Computed values

Tricarbonyl(trimethylenemethane)ruthenium adsorbed on a full inhibitor layer of butanethiol (bound by BuSH → C4H9S* + ½ H2; 6.1 per nm²) on pristine Co(0001) (1.47 nm² periodic slab model) was studied in rev-vdW-DF2//r2SCAN+rVV10 (remark: not checked against measurements), where its E$_{ads}$ of the molecule (negative = bound) equals -0.23 eV.